DFT results

r2SCAN run on orthorhombic Mg2TiSiN4 in Pmc2_1 finished: volume = 11.4 Å3/atom
SG4 run on tetragonal As8O8Te3S in P4/mmm finished: theoretical band-gap energy = 0.00 eV
PBEsol run on rhombohedral Mg2Fe3Ga in R-3m finished: bulk modulus B_0 = 109 GPa
PBEsol run on Sc4BiSe3 in Pmmm, +2.4% uniaxial strain along [010] finished: mean density of states in a window of roughly ±0.2 eV centred on E_F = 0.556 states/eV per atom, strain energy per atom = 6.166 meV/atom, σ (uniaxial, tension positive) = 3.873 GPa
PBEsol run on hexagonal Ti2Te in P6_3/mmc finished: bulk modulus B_0 = 104 GPa
PET-OMAD-S+D3(BJ) (machine-learned potential) run on triclinic ScPS4 in P-1, -0.75% (001) biaxial strain finished: volume = 19.6 Å3/atom
LDA run on monoclinic RhTeBr in C2/m finished: directionally averaged hole effective mass (harmonic mean) = 0.885 mₑ
PBEsol run on Fe6CoAl in P4/mmm finished: lattice parameter along the a axis = 3.948 Å, cell parameter along the c axis = 5.761 Å, density ρ = 7.783 g/cm³, mean NN distance = 2.427 Å
PET-OMAD-S (machine-learned potential) run on tetragonal AgAlSiTe4 in I-4, +0.8% uniaxial deformation along [001] finished: strain energy per atom = 0.224 meV/atom, σ (uniaxial, tension positive) = 0.312 GPa
PBEsol run on Mn2Hf2CSi2 in I4/mmm finished: bulk modulus B_0 = 200 GPa
HSE06 run on monoclinic Sr3MoS6 in P2_1/c finished: theoretical lowest direct bandgap = 0.678 eV
PET-OMat-S (machine-learned potential) run on tetragonal TaRhCo2 in P4/mmm finished: polycrystalline shear modulus in the Voigt-Reuss-Hill approximation = 134.3 GPa, E_Hill = 339.4 GPa, elastic stiffness c11 = 366.4 GPa, elastic stiffness c12 = 196.5 GPa, elastic stiffness c13 = 171.6 GPa, elastic stiffness c33 = 344.5 GPa
r2SCAN run on orthorhombic Ag2HgSiSe4 in Pmn2_1 finished: E_onset (α = 10 μm⁻¹) = 2.045 eV, reflectivity R(λ = 589 nm) = 29.18 %, n(589 nm) = 3.252, Im(ñ) at 589 nm = 0.536, n(193 nm) = 2.054, Im(ñ) at 193 nm = 1.623
r2SCAN run on hexagonal YPdGa in P-62m, (0001)-plane biaxial strain: -2.4%, cell clamped out of plane finished: mean in-plane stress (negative in compression) = -6.306 GPa
r2SCAN run on rhombohedral Zr2Ti2Ru3N7 in R3m, (0001)-plane biaxial strain: -1.5%, cell clamped out of plane (remark: doubtful) finished: strain energy per atom = 10.90 meV/atom
LDA run on rutile MgF2, -3% (001) biaxial strain finished: theoretical lowest direct bandgap = 7.069 eV [measured: unstrained MgF2 (P42/mnm): band gap 12.2 eV]
MS2 run on orthorhombic RuGe3O8 in Immm, in the unit cell of RuIr3O8 finished: net magnetization = 0.17 μB/atom
PBEsol run on hexagonal Cr2TiW2N5 in P-6m2, P-6m2 ordering, 10% unlike pairs finished: volume = 9.2 Å3/atom
r2SCAN+D3(BJ) run on tetragonal Sr3Tl in P4/mmm (remark: doubtful: it includes the strain energy of another functional's geometry) finished: heat of formation = -0.28 eV per atom
HISS+SOC run on Y3RhPd2Ga3 in P-62m, on the lattice of Sc3RhPd2Ga3 finished: theoretical band-gap energy = 0.00 eV
r2SCAN run on tetragonal CaSnN2 in P4/nmm finished: volume = 15.8 Å3/atom
LAK run on orthorhombic LuTaO4 in Cmc2_1, under uniaxial strain of +3% in the [001] direction, other dimensions fixed finished: directionally averaged hole effective mass (harmonic mean) = 2.130 mₑ
SevenNet-l3i5 (machine-learned potential) run on Ge3SiC in Cm finished: bulk modulus B_0 = 93 GPa
GFN1-xTB (tight binding) run on tetragonal SiSn in I-4, +0.8% (001) biaxial strain finished: strain energy per atom = 0.703 meV/atom, mean in-plane stress (negative in compression) = 0.530 GPa